Simulation summary

DD-RSH-CAM predicts that O in an interstitial position in Al7BN8 in Cm (an ordered alloy) (remark: the guest may have taken a host atom's site) has a shortest O–Al bond length, q = +4 of 1.77 Å, a shortest O–Al bond length, q = +2 of 1.76 Å, a shortest O–Al bond length, q = +1 of 1.78 Å and a shortest O–Al bond length, q = 0 of 1.79 Å.